Calculations on monoclinic Mg3Br4Cl2 (C2/m, #12) with HSE06 with spin-orbit coupling yield a calculated band gap of 5.85 eV. Calculations on KCaBi (P4/nmm) with hybrid DFT (HSE06) yield a calculated band gap of 1.38 eV. With hybrid DFT (HSE06), we obtain for orthorhombic BaPb(CO3)2 (Pmn21, #31) a calculated band gap of 5.46 eV. Calculations on rhombohedral Ag3BiS2Cl2 (R-3m, #166) with hybrid DFT (HSE06) yield a calculated band gap of 1.36 eV. Calculations on tetragonal Ag2SrSiSe4 (I-42m, #121) with hybrid DFT (HSE06) yield a calculated band gap of 0.94 eV. Calculations on chalcopyrite CuAlS2 (I-42d) with DD-r²SCANH with spin-orbit coupling yield a calculated band gap of 3.49 eV. In experiments on it, the band gap is 3.5 eV (chalcopyrite, direct). Calculations on olivine-type Ca2SnS4 with DFT (r2SCAN) yield a calculated band gap of 2.82 eV. Measurements on Ca2SnS4 (orthorhombic) find a band gap of 2.32 eV. Calculations on orthorhombic Ca(OH)2 (calcium hydroxide) (Pca21, #29) with r²SCAN+rVV10 yield a calculated band gap of 5.31 eV. With hybrid DFT (HSE06), we obtain for orthorhombic GeClF3 (Cmc21, #36) a calculated band gap of 6.46 eV. With r²SCAN+rVV10, we obtain for triclinic CsVS2 (P-1, #2) a calculated band gap of 0.58 eV. With DFT (r2SCAN), we obtain for monoclinic Li3Ni3MnO8 (C2/m, #12) a calculated band gap of 0.00 eV. Calculations on trigonal Sr3MgTa2O9 (strontium magnesium tantalate) (P-3m1, #164) with hybrid DFT (HSE06) yield a calculated band gap of 4.87 eV. Calculations on monoclinic Na2Co3Al2O9 (C2/m, #12) with r²SCAN+U yield a calculated band gap of 1.28 eV. With hybrid DFT (HSE06), we obtain for orthorhombic K3NaO2 (Ibam, #72) a calculated band gap of 3.14 eV. With DFT (r2SCAN), we obtain for orthorhombic UNpOsB6 (Pbam, #55) a calculated band gap of 0.00 eV. With hybrid DFT (HSE06), we obtain for Y2Se3 (Fddd) a calculated band gap of 2.07 eV. With r²SCAN+D4, we obtain for rhombohedral BiSF (R-3m, #166) a calculated band gap of 1.50 eV. Calculations on RbLaHf2O6 (I-42m) with hybrid DFT (HSE06) yield a calculated band gap of 5.53 eV. Calculations on orthorhombic K2Mn3S4 (C222, #21) with DFT-PBE yield a calculated band gap of 0.92 eV. Calculations on orthorhombic CaNiO3 (Pnma, #62) with r²SCAN+U yield a calculated band gap of 0.00 eV. Calculations on KSbB2O6 (Cc) with DFT (r2SCAN) yield a calculated band gap of 3.87 eV. Calculations on orthorhombic Sb6O13 (Imm2, #44) with hybrid DFT (HSE06) yield a calculated band gap of 3.22 eV. With hybrid DFT (HSE06), we obtain for Rb2O2 (P42/mnm) a calculated band gap of 2.40 eV. Calculations on α-quartz germanium dioxide (P3121, #152) with DFT (r2SCAN) yield a calculated band gap of 4.22 eV. In experiments on it, the band gap is 6.6 eV (hexagonal, quartz type).